When the reaction C6H6* → cyclo[CCHCHCHCHCH]* + H* on Si/Ti-terminated Ti5Si3(0001) is calculated with RPBE//rev-vdW-DF2 (remark: the program warned about an electronic state), the intrinsic activation energy of the surface step, from the adsorbed reactant is 1.13 eV and the saddle-point energy with respect to the gaseous reactant is 0.76 eV. When the reaction MoO2(acac)2* → MoO2(acac)* + acac* on Mo(110) precovered with 9.1 CO per nm² (1.75 nm² cell, acac: acetylacetonate) is calculated with optB88-vdW//rev-vdW-DF2 (remark: the same calculation in rev-vdW-DF2 missed its lab check on clean surfaces' barriers; DFT didn't follow the whole path), the intrinsic activation energy of the surface step, from the adsorbed reactant is 1.47 eV, the saddle-point energy with respect to the gaseous reactant is -2.47 eV and the E_TS(covered) − E_TS(clean), both relative to the gas phase is 3.44 eV. We ran r2SCAN+rVV10//rev-vdW-DF2 on the elementary step SiH₃CH₃* → SiH₂CH₃* + H* on CoSi₂(111) (Si termination) with CH₃ pre-adsorbed at 5.4 per nm² (1.12 nm² of surface per periodic cell) (remark: the same calculation in rev-vdW-DF2 missed its lab check on clean surfaces' barriers; the surface itself rearranges; DFT didn't follow the whole path) and found that its intrinsic activation energy of the surface step, from the adsorbed reactant is 0.61 eV, its transition-state energy relative to the separately adsorbed products is 1.64 eV and its saddle-point energy with respect to the gaseous reactant is 0.31 eV. When the reaction Al(CH3)3F* → Al(CH3)2F* + CH3* on Pt(111) is calculated with optB88-vdW//rev-vdW-DF2 (remark: the same calculation in rev-vdW-DF2 missed its lab check; a bond is so stretched that an adsorbate may be little more than its pieces), the intrinsic activation energy of the surface step, from the adsorbed reactant is 0.16 eV. When the surface reaction CH₃CCH₃_ads → CH₃CCH₂_ads + H_ads on tetragonal MoSi₂(110) terminated by both Mo and Si atoms is calculated with r2SCAN+rVV10//rev-vdW-DF2 (remark: the same calculation in rev-vdW-DF2 missed its lab check), the intrinsic activation energy of the surface step, from the adsorbed reactant is 0.79 eV. When the reaction SiCl3OH* → SiCl2OH* + Cl* on Si-terminated Mo5Si3(110) is calculated with optB88-vdW//rev-vdW-DF2 (remark: the same calculation in rev-vdW-DF2 missed its lab check), the intrinsic activation energy of the surface step, from the adsorbed reactant is 0.65 eV and the saddle-point energy with respect to the gaseous reactant is 0.05 eV. When CH₃CH(ads) → CH₂CH(ads) + H(ads) on RuAl(110) with mixed Al/Ru termination is calculated with RPBE//rev-vdW-DF2, the intrinsic activation energy of the surface step, from the adsorbed reactant is 0.14 eV. We ran optB88-vdW//rev-vdW-DF2 on the reaction Rh(Me-amd)(CO)2* → Rh(CO)2* + Me-amd* on Rh(111) precovered with 23.5 B per nm² (1.57 nm² cell, Me-amd: N,N'-dimethylacetamidinate) (remark: the same calculation in rev-vdW-DF2 missed its lab check on clean surfaces' barriers; the surface itself rearranges; an adsorbed state may be short-lived; the layer has a lower arrangement that the search missed; the search may have missed a lower arrangement of the layer; DFT didn't follow the whole path) and found that its intrinsic activation energy of the surface step, from the adsorbed reactant is 0.52 eV.